crystal	space group	method	result
V3O5F	P-1	r²SCAN+U	principal component of the electric field gradient at the fluorine site -8.38 ×10²¹ V/m²; ηQ(F) 0.39
Zr2TiGa2	P4/mbm	r2SCAN	principal component of the electric field gradient at the zirconium site 2.95 ×10²¹ V/m²; ηQ(Zr) 0.72; magnitude of e²qQ/h at the Zr site 12.5 MHz; highest pure quadrupole resonance frequency of zirconium 3.48 MHz; principal component of the electric field gradient at the titanium site 2.14 ×10²¹ V/m²; ηQ(Ti) 0.00
CaLaPd4In2	P-6m2	r2SCAN	principal component of the electric field gradient at the calcium site -1.95 ×10²¹ V/m²; ηQ(Ca) 0.00; magnitude of e²qQ/h at the Ca site 1.92 MHz; highest pure quadrupole resonance frequency of calcium 0.411 MHz; principal component of the electric field gradient at the lanthanum site -8.19 ×10²¹ V/m²; ηQ(La) 0.00
Hf6MnPt2	Amm2	r2SCAN	principal component of the electric field gradient at the manganese site 3.78 ×10²¹ V/m²; ηQ(Mn) 0.67; magnitude of e²qQ/h at the Mn site 30.2 MHz; highest pure quadrupole resonance frequency of manganese 8.43 MHz
SrPdPtBi2	P2_1/m	r²SCAN+rVV10	principal component of the electric field gradient at the strontium site 3.49 ×10²¹ V/m²; ηQ(Sr) 0.90; magnitude of e²qQ/h at the Sr site 25.7 MHz; highest pure quadrupole resonance frequency of strontium 3.99 MHz; principal component of the electric field gradient at the palladium site -0.99 ×10²¹ V/m²; ηQ(Pd) 0.87
ordered Mg0.5Zn0.5	Cmmm	r2SCAN	principal component of the electric field gradient at the magnesium site -0.10 ×10²¹ V/m²; ηQ(Mg) 0.82; magnitude of e²qQ/h at the Mg site 0.499 MHz; highest pure quadrupole resonance frequency of magnesium 0.136 MHz; principal component of the electric field gradient at the zinc site -2.20 ×10²¹ V/m²; ηQ(Zn) 0.30
ScHfCuZn	P4mm	r2SCAN	principal component of the electric field gradient at the scandium site -1.05 ×10²¹ V/m²; ηQ(Sc) 0.00; magnitude of e²qQ/h at the Sc site 5.58 MHz; highest pure quadrupole resonance frequency of scandium 1.19 MHz; principal component of the electric field gradient at the hafnium site 9.93 ×10²¹ V/m²; ηQ(Hf) 0.00
Sc2IrAu	P4/mmm	r2SCAN	principal component of the electric field gradient at the scandium site -0.34 ×10²¹ V/m²; ηQ(Sc) 0.06; magnitude of e²qQ/h at the Sc site 1.81 MHz; highest pure quadrupole resonance frequency of scandium 0.388 MHz